Simulation summary

* wurtzite GaN in P6_3mc, #186, (N_{i} + Mn_{Ga}) complex, charge -1, spin 2, about Cs symmetry, nucleus: Ga with 4 N at 1.92 to 1.96 Å, 3.07 Å from the atom with the most spin, mean of 2 alike: DD-PBE0 on HSE06 geometries ⁶⁹Ga nuclear quadrupole coupling eQV_zz/h -10.6 MHz, N↑ − N↓ in the atom's Voronoi cell 0.007 electrons